DFT results

When a (21-30)-oriented surface of SrPd5 (#191) is calculated with r2SCAN+rVV10, the specific surface energy is 1.6 J/m^2.